DFT results

With HSE06, we obtain for the (101) surface of SrB2C2 (I4/mcm) (8.9 Å film) an ionization energy of 3.96 eV.

Calculations on a (110)-oriented surface of Sc4GeTe4 (C2/m) (11.3 Å film) with r²SCAN yield an ionization energy of 4.69 eV.

Calculations on a (10-10)-oriented surface of YPo (Fm-3m) (5.1 Å film) with r²SCAN yield an ionization energy of 3.64 eV.

With vdW-DF3-opt2, we obtain for the (100) surface of MgZnTe2 (Pna21) (11.4 Å film) an ionization energy of 5.67 eV.

With LDA, we obtain for a (11-20)-oriented surface of TlBaAs (P3m1) (9.2 Å film) an ionization energy of 3.75 eV.

Calculations on a (110)-oriented surface of NiTiGe half-Heusler (9.9 Å film) with r2SCAN+rVV10 yield an ionization energy of 4.37 eV.

Calculations on a (10-10)-oriented surface of beta-calcium nitride (5.3 Å film) with r²SCAN yield an ionization energy of 2.42 eV.

With r2SCAN+rVV10, we obtain for a Se_S center in a sheet of ordered InTe0.5S0.5 (1 in 9) (remark: doubtful) an ionization energy of 5.88 eV.

With mTASK, we obtain for the (100) surface of MgCd2Se3 (C2/m) (11.8 Å film) an ionization energy of 5.04 eV.

With HSE06, we obtain for the (100) surface of CsNaTe (P4/nmm) (13.1 Å film) an ionization energy of 4.21 eV.

With r²SCAN, we obtain for the (10-10) surface of Cs2InBiI6 (R-3) (7.7 Å film) an ionization energy of 5.67 eV.

Calculations on a (110)-oriented surface of AuV2S4 (Imm2) (12.3 Å film) with rMS-RPBEl yield an ionization energy of 4.61 eV.